{"formula": "gaseous RhCl2I", "xc": "ωB97M-V//ωB97X-D3(BJ)", "ground-state spin multiplicity (2S+1)": 3}